DFT results

Ga substituting for Sn (3-fold site) in Sn2Si3C2Ge3 in Cm (1 in 6) was studied in r2SCAN meta-GGA, where its a-axis length equals 6.431 Å, its lattice constant b equals 3.713 Å, its unit cell dimension c equals 15.89 Å, its mean dopant-site bond length (CN = 3) equals 2.146 Å and its lattice volume change on a per-atom basis equals -2.096 %.

Within GGA-PBE, Ga4ScAlAs6 in Cm is found to have a mean nearest-neighbour (NN) distance of aluminum for a coordination number of 4 of 2.484 Å and a mean nearest-neighbour (NN) distance of scandium for a coordination number of 4 of 2.618 Å.

A neutral interstitial copper atom in β-silver(I) telluride (24-atom cell) was studied in r2SCAN+SOC, where its near-Fermi-level density of states (DOS, window half-width ≈ 0.4 eV) equals 0.126 states/eV per atom.

A (001) slab of alpha-elemental iron (9.8 Å film) was studied in MEAM (force field), where its surface energy γ equals 2.51 J m⁻². When Fe (δ, Im-3m) is measured, the mean surface energy is 2.08 J/m² (at the melting point).

Within GGA-PBEsol, boron at the silicon position (site 1 of 2) in trigonal Ge3Si in P3m1 (1 in 8) is found to have an a-axis length of 3.923 Å, a unit cell dimension c of 12.93 Å, a mean dopant-site bond length (CN = 4) of 2.154 Å and a lattice volume change on a per-atom basis of -2.676 %.

A free-standing 2D crystal of monoclinic SnPtSSe3 in Pm (1 layer) was studied in GGA-PBEsol, where its calculated Eg (direct) equals 1.300 eV.

A (001) slab of tetragonal cerium(IV) oxide in I4_1/amd (5.9 Å film) was studied in MACE-MPA-0 (machine-learned potential), where its surface energy γ equals 0.72 J m⁻². When CeO2 (Fm-3m) is measured, the mean surface energy is 1.16 J/m² (surface enthalpy, anhydrous surface, averaged over facets, calorimetry on nanoparticles).

Within r2SCAN+D3(BJ), a neutral Te-on-In antisite in InSbTe3 in R3m (35-atom cell) (remark: doubtful) is found to have a near-Fermi-level density of states (DOS, window half-width ≈ 0.4 eV) of 0.233 states/eV per atom.